Calculated properties

Ba2Zr2O5 (P4/mmm) by SevenNet-0 (machine-learned potential) => lowest optical phonon at the zone centre (negative if imaginary) 57.94 cm⁻¹
Co2TiSi2 (I4/mmm) by DFT (PBEsol) => lowest optical phonon at the zone centre (negative if imaginary) 175.6 cm⁻¹
SrPdSn2 (Cmcm) by PET-OMat-S (machine-learned potential) => lowest optical phonon at the zone centre (negative if imaginary) 30.44 cm⁻¹
Ti2SiGe (Pmmm) by PET-OMat-S (machine-learned potential) => lowest optical phonon at the zone centre (negative if imaginary) 87.18 cm⁻¹
TiW6Al (R-3m) by DFT (PBEsol) => lowest optical phonon at the zone centre (negative if imaginary) 98.55 cm⁻¹
K2PbCl4 (C2/m) by WC => lowest optical phonon at the zone centre (negative if imaginary) 49.17 cm⁻¹
TiAg2Al (Fm-3m) by PET-OMat-S (machine-learned potential) => lowest optical phonon at the zone centre (negative if imaginary) 110.2 cm⁻¹
MgGeSi2N4 (I-4) by PET-OMat-S (machine-learned potential) => lowest optical phonon at the zone centre (negative if imaginary) 96.04 cm⁻¹
Rb3Cl2Br (P-3m1) by PBEsol+D3 => lowest optical phonon at the zone centre (negative if imaginary) 49.93 cm⁻¹
Pt7Ge (Fm-3m) by GFN1-xTB (tight binding) => lowest optical phonon at the zone centre (negative if imaginary) 34.58 cm⁻¹
ScAu6Zn (P4/mmm) by SevenNet-l3i5 (machine-learned potential) => lowest optical phonon at the zone centre (negative if imaginary) 27.70 cm⁻¹
NaHgPbSb (F-43m) by DFT (PBEsol) => lowest optical phonon at the zone centre (negative if imaginary) 54.93 cm⁻¹